{"compound": "Cu₄ZrSe₄", "space_group": "I-42m", "method": "r²SCAN shifted to the HSE06 gap", "index of refraction at 589 nm for light polarized perpendicular to the c-axis": 3.10, "refractive index nc at 589 nm": 3.12}
{"compound": "MgRuTeO₆", "space_group": "P4₂nm", "method": "r²SCAN shifted to the HSE06 gap", "index of refraction at 589 nm for light polarized perpendicular to the c-axis": 2.33, "refractive index nc at 589 nm": 2.66}
{"compound": "K₂CrBr₄", "space_group": "P4/mmm", "method": "r²SCAN+U+rVV10 shifted to the HSE06 gap", "index of refraction at 589 nm for light polarized perpendicular to the c-axis": 1.75, "refractive index nc at 589 nm": 1.65}
{"compound": "PbFeP2O7", "space_group": "P21/c", "method": "r²SCAN+U shifted to the HSE06 gap", "index of refraction along b at a wavelength of 589 nm": 1.82, "n(589 nm) nearly ⊥ ab": 1.83, "589 nm refractive index along an indicatrix axis inclined at 8° to a": 1.84}
{"compound": "Sr2ScInSe5", "space_group": "Cmc21", "method": "r²SCAN+rVV10 shifted to the HSE06 gap", "refractive index along the a axis at 589 nm": 2.85, "index of refraction along b at a wavelength of 589 nm": 2.74, "refractive index nc at 589 nm": 2.83}
{"compound": "SrCuSF", "space_group": "P4/nmm", "method": "r²SCAN shifted to the HSE06 gap", "index of refraction at 589 nm for light polarized perpendicular to the c-axis": 2.36, "refractive index nc at 589 nm": 2.20}
{"compound": "LaAsSe₃", "space_group": "Pnma", "method": "r²SCAN shifted to the HSE06 gap", "refractive index along the a axis at 589 nm": 5.39, "index of refraction along b at a wavelength of 589 nm": 5.76, "refractive index nc at 589 nm": 5.11}
{"compound": "LiCaMoF₆", "space_group": "P4₂nm", "method": "r²SCAN+U shifted to the HSE06 gap", "index of refraction at 589 nm for light polarized perpendicular to the c-axis": 1.52, "refractive index nc at 589 nm": 1.55}
{"compound": "Rb₃BiV₂O₈", "space_group": "P-3m1", "method": "r²SCAN shifted to the HSE06 gap+SOC", "index of refraction at 589 nm for light polarized perpendicular to the c-axis": 2.03, "refractive index nc at 589 nm": 2.04}
{"compound": "cis-Pt(NH₃)₂Cl₂", "method": "r²SCAN+rVV10 shifted to the HSE06 gap", "index of refraction at 589 nm for light polarized 42° from the c-axis": 1.87, "589 nm refractive index along an indicatrix axis inclined at 28° to a": 1.90, "n (λ = 589 nm, E at 14° to b)": 1.93}
{"compound": "BaGdNiFeO₅", "space_group": "P4mm", "method": "r²SCAN+U shifted to the HSE06 gap", "index of refraction at 589 nm for light polarized perpendicular to the c-axis": 2.24, "refractive index nc at 589 nm": 2.23}
{"compound": "GeH₃SBr₃", "space_group": "Pc", "method": "r²SCAN+rVV10 shifted to the HSE06 gap", "index of refraction along b at a wavelength of 589 nm": 2.39, "index of refraction at 589 nm for light polarized 13° from the c-axis": 2.52, "589 nm refractive index along an indicatrix axis inclined at 14° to a": 2.69}
{"compound": "C₇H₁₃NO₂S₂", "space_group": "P2₁", "method": "r²SCAN+rVV10 shifted to the HSE06 gap", "index of refraction along b at a wavelength of 589 nm": 1.69, "refractive index n for 589 nm light polarised nearly normal to the b–c plane": 1.76, "index of refraction at 589 nm for light polarized 4° from the c-axis": 1.78}
{"compound": "Na₄TlIn₃O₈", "space_group": "R-3m", "method": "r²SCAN shifted to the HSE06 gap", "index of refraction at 589 nm for light polarized perpendicular to the c-axis": 2.02, "refractive index nc at 589 nm": 1.92}
{"compound": "SrReH9", "space_group": "P63/mmc", "method": "r²SCAN shifted to the HSE06 gap", "index of refraction at 589 nm for light polarized perpendicular to the c-axis": 1.98, "refractive index nc at 589 nm": 2.04}
{"compound": "Ba(XeF₂)₅(AsF₆)₂", "space_group": "Fmmm", "method": "r²SCAN shifted to the HSE06 gap", "refractive index along the a axis at 589 nm": 1.47, "index of refraction along b at a wavelength of 589 nm": 1.70, "refractive index nc at 589 nm": 1.57}